[DFT (r2SCAN)] Hf₅S₈Se₂, neutral vacant Se site (VSe) in a sheet, 30-atom host supercell, chemical potentials taken from the elemental phases: formation energy = 3.90 eV
[DFT-PBEsol] BaCaZn2Sn2 (C2/m): calculated band gap = 0.00 eV
[r2SCAN+SOC] Sr2Pd4ZnP3 (C222), Au substituting for Pd (site 1 of 3), 1 in 12: density of states within about 0.4 eV of the Fermi level = 0.434 states/eV per atom
[rSCAN] ScGa₂AlN₄ (Pm, no. 6): formation energy = -1.19 eV/atom